{"compound": "monoclinic HfO2", "space_group": "P21/c", "system": "Ba on Hf's site next to interstitial Cu, charge -3, atom: Ba with 7 O at 2.39 to 2.63 Å and 1 Cu at 2.97 Å, part of the defect", "method": "DFT (r2SCAN)", "net Bader charge on Ba in the ground state [e]": 1.54}